DFT results

At the r2SCAN meta-GGA level, Fe2Pd3CuAl6 in No. 71 shows an energy of formation of -0.56 eV/atom.